At the PBEsol on r2SCAN+rVV10 geometries level, a substitutional B–Sc pair on Ga sites at the 180° (10-10) domain wall of wurtzite GaN (the zigzag inversion boundary IDB*, charge 0, defect at (0.333, 0.667, 0) and (-0.667, -0.333, 0) of the non-polar parent's cell, one defect per 99 Å² of wall, wall moving held flat) (remark: not checked against measurements) shows an overall migration barrier of the domain wall past the defect in the easier direction of 3.554 eV, an overall activation energy for the domain wall to cross the defect, harder direction of 3.554 eV and an energy barrier for moving the defect-free domain wall over the same wall area of 3.305 eV. At the PBEsol on r2SCAN+rVV10 geometries level, Al_Hf–V_O complex at the 180° (010) domain wall in orthorhombic Pca2_1 Hf0.5Zr0.5O2 (with the tetragonal pattern kept and the polar layers in register, cations ordered in planes that alternate along c, charge +1, defect at (0, 0, 0) and (-0.25, -0.25, -0.25) of the non-polar parent's cell, 3-fold O site, one defect per 53 Å² of wall, wall moving with oxygen staying in its cation tetrahedron) (remark: not checked against measurements; the defect partly reverses its neighbours; the wall slides freely from some places; only estimated from the clean wall's barrier; uncorrected for its images' field, which can attract the wall) shows an overall migration barrier of the domain wall past the defect in the easier direction of 0.970 eV and an overall activation energy for the domain wall to cross the defect, harder direction of 1.608 eV. At the PBEsol on r2SCAN+rVV10 geometries level, the Ca_Pb defect at a head-to-tail 90° (101) domain wall in tetragonal PbTiO3 (charge 0, defect at (0, 0, 0) of the non-polar parent's cell, one defect per 89 Å² of wall) (remark: not checked against measurements; a lower bound) shows an overall migration barrier of the domain wall past the defect in the easier direction of 0.155 eV, an overall activation energy for the domain wall to cross the defect, harder direction of 0.158 eV and an energy barrier for moving the defect-free domain wall over the same wall area of 0.047 eV. At the LDA on r2SCAN+rVV10 geometries level, La in place of Hf paired with a vacancy of O at the head-to-tail 90° domain wall on (011) in polar orthorhombic (Pca21) HfO2 (a twin that exchanges b and c, by the operation (a,c,b), charge +1, defect at (0.5, 0, 0.5) and (0.25, -0.25, 0.75) of the non-polar parent's cell, 3-fold O site, one defect per 74 Å² of wall, wall moving with oxygen staying in its cation tetrahedron) (remark: not checked against measurements; the periodic cell distorts the wall's potential step; the wall slides freely from some places; only estimated from the clean wall's barrier; uncorrected for its images' field, which can attract the wall) shows an overall migration barrier of the domain wall past the defect in the easier direction of 0.970 eV and an overall activation energy for the domain wall to cross the defect, harder direction of 1.297 eV. According to r2SCAN+rVV10, the In_Ti defect at a head-to-tail 90° (101) domain wall in tetragonal PbTiO3 (charge -1, defect at (0.5, 0.5, 0.5) of the non-polar parent's cell, one defect per 89 Å² of wall) (remark: not checked against measurements; the periodic cell distorts the wall's potential step; uncorrected for its images' field, which can attract the wall; a lower bound) has an overall migration barrier of the domain wall past the defect in the easier direction of 0.171 eV and an overall activation energy for the domain wall to cross the defect, harder direction of 0.171 eV. According to LDA on r2SCAN+rVV10 geometries, Al_Hf–V_O complex at the 180° (100) domain wall in orthorhombic Pca2_1 HfO2 (with the tetragonal pattern reversed and the polar layers in register, charge +1, defect at (0, 0, 0) and (0.25, -0.25, 0.25) of the non-polar parent's cell, 3-fold O site, one defect per 51 Å² of wall, wall moving with oxygen crossing the cation plane) (remark: not checked against measurements; the defect changes its form as the wall passes; a layer can be half reversed, so the wall's places are only nominal; the wall slides freely from some places; uncorrected for its images' field, which can attract the wall) has an overall migration barrier of the domain wall past the defect in the easier direction of 1.100 eV and an overall activation energy for the domain wall to cross the defect, harder direction of 1.287 eV. At the HSE06 on r2SCAN+rVV10 geometries level, Si(Hf) substitutional point defect at the 180° domain wall with (110) wall plane in FE orthorhombic Pca2_1 HfO2 (with the tetragonal pattern reversed and the polar layers in register, charge 0, defect at (0, 0, 0) of the non-polar parent's cell, one defect per 73 Å² of wall, wall moving with oxygen crossing the cation plane) (remark: not checked against measurements; depends on the cell's width) shows an overall migration barrier of the domain wall past the defect in the easier direction of 0.917 eV, an overall activation energy for the domain wall to cross the defect, harder direction of 1.200 eV and an energy barrier for moving the defect-free domain wall over the same wall area of 0.308 eV. At the LDA on r2SCAN+rVV10 geometries level, Mg in place of Al paired with a vacancy of N at the 180° domain wall on (10-10) in wurtzite AlN (the zigzag inversion boundary IDB*, charge +2, defect at (0.333, 0.667, 0) and (-0.333, 0.333, 0) of the non-polar parent's cell, one defect per 93 Å² of wall, wall moving held flat) (remark: not checked against measurements; uncorrected for its images' field, which can attract the wall) shows an overall migration barrier of the domain wall past the defect in the easier direction of 3.560 eV and an overall activation energy for the domain wall to cross the defect, harder direction of 3.797 eV.